According to HSE06-D3(BJ)//r2SCAN+rVV10, the reaction O-H* + AlMe3 → O-AlMe2* + CH4 (first ligand exchange) on (0001) face of β-Si3N4 bearing 6.0 OH and 6.0 NH per 100 Å² (computational cell spanning 1.50 nm^2) (remark: one edge is a state of the slab's back) has a calculated gap of the thin slab with its surface states (before the step) of 5.02 eV, a highest occupied level of the slab (before the step, relative to vacuum) of -7.26 eV, a lowest unoccupied level of the slab (before the step, relative to vacuum) of -2.24 eV, a calculated gap of the thin slab with its surface states (at the transition state) of 5.01 eV, a calculated gap of the thin slab with its surface states (after the step, with any gaseous product gone) of 5.01 eV and a highest occupied level of the slab (after the step, with any gaseous product gone, relative to vacuum) of -6.80 eV.
According to HSE06-D3(BJ)//r2SCAN+rVV10, the reaction SiH(NMe2)3 → SiH(NMe2)2* + NMe2* (dissociative adsorption) on bare α-quartz SiO2(0001), closed by siloxane bridges (1.44 nm² cell) (remark: another bond may react more easily; may be largely strain; one edge is a state of the slab's back) has a calculated gap of the thin slab with its surface states (with the products adsorbed) of 4.43 eV.
According to HSE06-D3(BJ)//r2SCAN+rVV10, the etch step (*Ge)2(*GeH)Ge• + C2F6(g) → (*Ge)2(*GeH)GeF + CF3(CF2)(g) (the dangling bond taking F from C2F6) on H/Ge(100)-(2×1) with H-Ge-Ge-H dimers (lateral cell size: 1.28 nm²) (remark: its k-points omit Γ, so the gap may be too wide) has a calculated gap of the thin slab with its surface states (before the step) of 1.09 eV, a highest occupied level of the slab (before the step, relative to vacuum) of -5.11 eV, a lowest unoccupied level of the slab (before the step, relative to vacuum) of -4.02 eV, a calculated gap of the thin slab with its surface states (at the transition state) of 1.05 eV, a calculated gap of the thin slab with its surface states (after the step, with any gaseous product gone) of 1.75 eV and a highest occupied level of the slab (after the step, with any gaseous product gone, relative to vacuum) of -5.42 eV.
At the HSE06-D3(BJ)//r2SCAN+rVV10 level, the etch step Cl(g) → Cl (on the site's own Si), with the surface's Ge-Si parted (the first reaction of Cl• near the Si-Si back bond of (*Ge)(*Si)SiCl2; once the site has reacted with 1 Cl2; Ge in place of one of the site's Si neighbours) on Cl/Si(100)-(2×1) with Cl-Si-Si-Cl dimers (lateral cell size: 1.18 nm²) (remark: includes the strain of a crowded layer; its k-points omit Γ, so the gap may be too wide) shows a calculated gap of the thin slab with its surface states (before the step) of 1.93 eV, a highest occupied level of the slab (before the step, relative to vacuum) of -6.42 eV, a lowest unoccupied level of the slab (before the step, relative to vacuum) of -4.49 eV and a calculated gap of the thin slab with its surface states (with the products adsorbed) of 1.17 eV.
According to HSE06-D3(BJ)//r2SCAN+rVV10, the etch step F2(g) → F (on a further Si) + F (on the site's own Ge), with the surface's Si-Ge and Ge-Si parted, and Si-Ge formed (the first reaction of F2 near the Ge-Ge back bond of (*Ge)(*Si)(*SiH)GeH) on dimerized Si0.5Ge0.5(100)-(2×1) with all dimer atoms singly capped by hydrogen (at a site with one Ge that starts bonded to H at 1.54, Si at 2.40, Si at 2.46 and Ge at 2.44 Å, 1.22 nm² cell) (remark: its k-points omit Γ, so the gap may be too wide; one random arrangement of the alloy) has a calculated gap of the thin slab with its surface states (before the step) of 2.07 eV, a highest occupied level of the slab (before the step, relative to vacuum) of -5.27 eV, a lowest unoccupied level of the slab (before the step, relative to vacuum) of -3.20 eV and a calculated gap of the thin slab with its surface states (with the products adsorbed) of 1.84 eV.
At the HSE06-D3(BJ)//r2SCAN+rVV10 level, the reaction O-Si(SiCl3)Cl2* + H2O → O-Si(SiCl3)Cl(OH)* + HCl (co-reactant's ligand exchange; following O-H* + Si2Cl6 → O-Si(SiCl3)Cl2* + HCl; the grafted Si is bonded to one O and two OH of the surface; SiCl3 = trichlorosilyl) on hydroxylated α-Al2O3(0001) with 15.3 bridging OH per nm² (computational cell spanning 1.37 nm^2) shows a calculated gap of the thin slab with its surface states (before the step) of 5.51 eV, a highest occupied level of the slab (before the step, relative to vacuum) of -7.52 eV, a lowest unoccupied level of the slab (before the step, relative to vacuum) of -2.01 eV, a calculated gap of the thin slab with its surface states (after the step, with any gaseous product gone) of 5.43 eV, a highest occupied level of the slab (after the step, with any gaseous product gone, relative to vacuum) of -7.08 eV and a lowest unoccupied level of the slab (after the step, with any gaseous product gone, relative to vacuum) of -1.65 eV.